Calculations on LaIrZnGe2 in I-4m2 with r2SCAN meta-GGA yield a 5d orbital population per La atom (occupied states) of 2.3, an occupied La 5d band centre relative to EF of -2.59 eV, a 4f orbital population per La atom (occupied states) of 0.2, an occupied La 4f band centre relative to EF of -1.85 eV, a 5d orbital population per Ir atom (occupied states) of 8.2 and an occupied Ir 5d band centre relative to EF of -2.58 eV.

With r2SCAN+rVV10, we obtain for MgAlC in R-3m a stiffness coefficient c11 of 253 GPa, a stiffness coefficient c12 of 81.1 GPa, a stiffness coefficient c13 of 23.1 GPa, a stiffness coefficient c33 of 181 GPa, a stiffness coefficient c44 of 22.2 GPa and a stiffness coefficient c14 of 22.0 GPa.

With r2SCAN meta-GGA, we obtain for Mg2Co6C in Fm-3m a spectral reflectance R(λ) at 450 nm of 55 %, a spectral reflectance R(λ) at 550 nm of 56 %, a spectral reflectance R(λ) at 633 nm of 56 % and a spectral reflectance R(λ) at 650 nm of 57 %.

Calculations on RbGaAs in C2/m with r2SCAN+rVV10 yield a size of the Ga NMR quadrupolar coupling CQ of 15.2 MHz, a highest-frequency Ga NQR line of 8.33 MHz, a Vzz(As) of -8.75 ×10²¹ V/m², a (Vxx − Vyy)/Vzz at the As site of 0.12, a size of the As NMR quadrupolar coupling CQ of 65.8 MHz and a highest-frequency As NQR line of 33.0 MHz.

With r2SCAN meta-GGA, we obtain for Ti5AuSb3 in P6_3/mcm a wavelength of the reflectance dip of 400 nm and a R at the reflectance dip of 39 %.

Calculations on Tl3NpS3 in P2_1/m with r2SCAN+rVV10 yield a calculated E_gap with SO coupling of 0.00 eV.

Calculations on barium zinc fluoride (BaZnF4) in Cmc2_1 with r2SCAN meta-GGA yield an energy spacing of the two uppermost valence bands of 0.00 eV.

Calculations on La6CoGa2 in P-62m with r2SCAN meta-GGA yield a L* of 84, a colour parameter a* of -1, a CIE b* of 2 and a metric chroma C*ab of 2.

With r2SCAN+rVV10, we obtain for Ba2IrGa in R3m a Ba 5d projected DOS at the Fermi level (states/eV per Ba atom) of 0.90, an Ir 5d projected DOS at the Fermi level (states/eV per Ir atom) of 0.60, a Ga 4s projected DOS at the Fermi level (states/eV per Ga atom) of 0.078 and a Ga 4p projected DOS at the Fermi level (states/eV per Ga atom) of 0.64.

Calculations on Sr5Sn2P6 in Pbam with r2SCAN+rVV10 yield a conduction-band effective mass of 0.25 mₑ.

With r2SCAN+rVV10, we obtain for Cs2Gd6N2Te7 in C2/m a 5p orbital population per Cs atom (occupied states) of 6.0, a band center ε_5p − E_VBM of occupied Cs states of -8.73 eV, a 5d orbital population per Gd atom (occupied states) of 1.7, a band center ε_5d − E_VBM of occupied Gd states of -2.44 eV, a 4f orbital population per Gd atom (occupied states) of 7.1 and a band center ε_4f − E_VBM of occupied Gd states of -4.63 eV.

Calculations on Rb3Y2NpTe6 in C2/m with r2SCAN+rVV10 yield a Vzz(Y) of 0.22 ×10²¹ V/m² and a (Vxx − Vyy)/Vzz at the Y site of 0.40.

With r2SCAN meta-GGA, we obtain for ordered CaAuAs0.5P0.5 in P-6m2 a size of the As NMR quadrupolar coupling CQ of 96.7 MHz, a highest-frequency As NQR line of 48.3 MHz, a Vzz(P) of -7.15 ×10²¹ V/m² and a (Vxx − Vyy)/Vzz at the P site of 0.00.

Calculations on Mn2Pd6B in Fm-3m with r2SCAN meta-GGA yield a net magnetization of 1.04 μB/atom.

Calculations on DyAgZrS4 in Imma with HSE06 hybrid DFT (remark: 4f levels left out) yield a calculated band gap Eg of 1.43 eV.

With HSE06 hybrid DFT, we obtain for RbPt3AlO8 in Cm a calculated band gap Eg of 2.87 eV.